Simulation summary

a 6-atom Fe cluster on Rh(111), lowest form found, unreacted with the surface
functional: r2SCAN+rVV10
remark: this method missed its lab check; the program warned about an electronic state; the slab's magnetism may be an artefact
adatom detachment energy (one atom, final state an isolated adatom): 0.44 eV

ZrO$_{2}$:Tb (Pca2₁, 12.5% cation-site substitution, 3.12% of O sites vacant for charge balance), stress-free, one quasi-random Zr28Tb4O62 cell
functional: HSE06
remark: not checked against measurements; a more distorted form of the stress-free polar phase is lower
lattice parameter a: 5.291 angstrom
cell length b: 5.105 angstrom
lattice constant c: 5.160 angstrom

β-ZrF$_{4}$ (100) surface, ligand transfer F* + Hhfac → hfac* + HF, which hands hfac to a top Zr atom (originally bonded to 6 F), 1.54 nm² cell
functional: RPBE//r2SCAN+rVV10
remark: not checked against measurements
energy of the most stable bound configuration located relative to reactants at infinite separation: 0.57 eV
ΔE from the most strongly bound state found to the isolated products: 0.05 eV

amorphous In-Ga-Zn oxide (In:Ga:Zn = 2:1:3), O atom (bonded to 1 In, 1 Ga and 1 Zn; 3.61 Å from the defect) at an O vacancy with two H 3.6 and 3.9 Å away (charge +2; as one H on metal and a hydroxyl; the missing O was bonded to 1 In and 3 Zn; the metals nearest to the vacant site are Zn at 1.7 Å, Zn at 2.2 Å, Zn at 2.2 Å, In at 2.5 Å and Zn at 3.0 Å)
functional: r2SCAN
remark: not checked against measurements; a learned potential made the glass; without the cell's charged background, about 0.2 eV higher per unit of positive charge; with the core hole its sign may differ
initial-state O 1s core-level binding energy shift relative to the O average in the defect-free film: 0.33 eV
O 1s binding energy shift without final-state effects, relative to the same atom in the absence of the defect: 0.02 eV

octafluorocyclobutane adsorbed on bare monoclinic HfO2(001), coverage 0.95 per nm², intact
functional: RPBE-D3//r2SCAN+rVV10
remark: not checked against measurements; the surface is metastable, as it has a lower form; a bond of the surface opens
adsorption energy E$_{ads}$ (negative = exothermic): -0.18 eV

zinc-blende SiGe, Zn atom occupying a Si lattice site (Zn$_\text{Si}$), an ordered alloy, charge -1, spin 1/2, about Cs symmetry
functional: DD-PBE0 on HSE06 geometries
remark: probably depends on the cell's size
total germanium spin population: 0.55 electrons
total silicon spin population: 0.37 electrons
total zinc spin population: 0.07 electrons

slab of GaN with Si$_{3}$N$_{4}$-covered polar faces, N atom (bonded to 4 Si at 1.85 to 2.07 Å; 3.2 Å from the defect's centre; 5.5 Å into the amorphous Si3N4 from the interface at the N face (000-1) of GaN) at an N vacancy (charge +3; 3.7 Å into the amorphous Si3N4 from the interface at the Ga face (0001) of GaN) in a stack
functional: HSE06
remark: one small model of the interface; includes a wider rearrangement of the stack; a bond of the stack has broken; a lower structure may be missing
N IAO charge (ground state): -1.01 e

zinc-blende GaP (space group F-43m), Ga on P's site, net spin 2 μB at charge 0 and 1 μB at charge -1
functional: HSE06
remark: the spin is unsure; the carrier changes its orbital on the way; such barriers missed their lab check, and real ones can be far lower
nonradiative electron capture barrier in the Marcus approximation, charge state 0 before capture: 1.16 eV
Marcus barrier for hole capture in charge state -1: 0.31 eV

reaction Hacac* → acac* + H* on Al-terminated Ni2Al3(10-11), Hacac: acetylacetone (enol), acac: acetylacetonate
functional: r2SCAN+rVV10//rev-vdW-DF2
remark: the same calculation in rev-vdW-DF2 missed its lab check
energy barrier for the surface reaction from the adsorbed initial state: 1.21 eV
apparent activation barrier, referenced to the gas-phase reactant: -1.88 eV

SiH$_{3}$CH$_{3}$ adsorbate on the NiSi(111) slab with mixed Ni–Si termination and a pre-existing adlayer of 1.7 CH$_{2}$CHCH$_{2}$ units per nm², 1.16 nm² cell
functional: rev-vdW-DF2
carbon–hydrogen bond length in the adsorbate: 1.10 angstrom
carbon–silicon bond length in the adsorbate: 1.87 angstrom
r$_{max}$(Si–H), adsorbate-internal bonds: 1.52 angstrom

bare α-quartz SiO$_{2}$(0001) surface, its dangling bonds closed by Si–O–Si bridges, with HF added (4.9 per nm²), recoil ejection of SiF2 from the surface, kick along the outward normal to the group SiF2 as a whole, which has 2 Si-O bonds to the surface and whose Si lies 1.34 Å below the highest atom, 1.44 nm² cell at 0 K
functional: HSE06 on r2SCAN geometries
remark: not checked against measurements
unrelaxed removal energy of neutral SiF$_{2}$ (all atoms fixed): 10.22 eV

Pca2₁ Hf$_{0.5}$Zr$_{0.5}$O$_{2}$ with Zn on 3.12% and W on 3.12% of the cation sites, stress-free, one quasi-random Hf15Zr15ZnWO64 cell, single domain, axis 1 the long one and 3 along the polarization as counted from fluorite
functional: r2SCAN+rVV10
remark: not checked against measurements
piezoelectric coefficient d$_{33}$: -2.4 pm/V
piezoelectric coefficient d$_{31}$: -4.4 pm/V
piezoelectric coefficient d$_{32}$: -2.2 pm/V
piezoelectric coefficient d$_{15}$: -3.5 pm/V
piezoelectric coefficient d$_{24}$: 7.3 pm/V
substrate-clamped piezoelectric response d33,f along c: -4.34 pm/V

(110) face of bare tantalum, ordered monolayer of the amine C10H6F17N (R-NH2 → RNH2*, R = 1H,1H,2H,2H-perfluorodecyl), 3.26 molecules per nm², 1 per cell
functional: optB88-vdW on rev-vdW-DF2 geometries
remark: not checked against measurements
reaction energy per molecule relative to the uncoated surface and gas-phase molecules (negative = favorable): -2.14 eV

oxygen at a coherent Σ3 (111)[1$\bar{1}$0] twin boundary in face-centered cubic iridium, substituting for Ir, 1.3 solute atoms per nm²
functional: PBEsol with spin–orbit coupling + Landauer transport
remark: the same calculation in r2SCAN missed its lab check on pure metals' clean boundaries; may not be converged
excess specific resistance relative to the clean boundary: 0.118 fΩ m²
specific resistance: 0.255 fΩ m²
average reflection probability R: 31.6 %
G/A (Landauer): 1.240 ×10¹⁵ S/m²

Pca2₁ HfO$_{2}$ with Ba on 3.12% and Mo on 3.12% of the cation sites, stress-free, one quasi-random Hf30BaMoO64 cell, uniform polarization reversal with the polar and spacer layers swapping roles
functional: r2SCAN+rVV10
mean anion–cation relative displacement: 0.570 angstrom
path-averaged Z* per anion: -1.95 e

TiN(111), with a full layer of O in the places of the next N, and H on one O in three, band of the antisymmetric Ti-O stretch of OH bonded to three Ti (2 modes per cell) at the reacting site before the step O-H* + SiMe3(NMe2) → O-SiMe3* + HNMe2, 0.9 nm² cell
functional: r2SCAN+rVV10
remark: such values missed their lab check in r2SCAN+rVV10; an idealized termination; less sure, as it couples to atoms that were held
ω$_{harm}$ (intensity-weighted mean): 333 cm^-1
ω$_{harm}$ (D in place of H): 304 cm^-1